Calculated properties

Q: What does HSE06 give for LiAg15Ga16Se24S8 in P1?
A: The computed band gap is 1.68 eV.

Task: estimate the r²SCAN result for NiPt2 in I4/mmm.
Answer: computed band gap 0.00 eV

Task: estimate the r2SCAN+rVV10 result for La4ScTe5 in R-3m.
Answer: computed band gap 0.00 eV

Q: What does HSE06 give for Mg2CdSe3 in Cc?
A: The computed band gap is 2.85 eV.

Q: What does HSE06 give for Ra8In8O19 in Cm?
A: The computed band gap is 2.13 eV.

Q: What does DD-r2SCANH with spin-orbit coupling give for BaWN3 in P21/c?
A: The computed band gap is 2.48 eV.

Task: estimate the HSE06 result for Rb3Mg2Br7 in I4/mmm.
Answer: computed band gap 4.52 eV

Q: What does DD-RSH-CAM with spin-orbit coupling give for ScSbS3 in Pnma?
A: The computed band gap is 2.25 eV.

Q: What does an optimally tuned hybrid with spin-orbit coupling give for In2SeS2 in I41md?
A: The computed band gap is 3.39 eV.

Q: What does HSE06 give for RhB12S11O54 in P1?
A: The computed band gap is 2.40 eV.

Q: What does HSE06 give for TlPdF6 in P-1?
A: The computed band gap is 2.36 eV.

Q: What does HSE06 give for MgSeO4 in Cmcm?
A: The computed band gap is 4.94 eV.

Q: What does DD-RSH-CAM with spin-orbit coupling give for Ga2Ge2O7 in C2/c?
A: The computed band gap is 6.77 eV.

Q: What does r2SCAN+U give for Ni3O4 in Cmmm?
A: The computed band gap is 1.21 eV.

Q: What does HSE06 give for GaAlSb2 in I-42d?
A: The computed band gap is 1.42 eV.

Q: What does r²SCAN give for La3Pd4Al4 in Immm?
A: The computed band gap is 0.00 eV.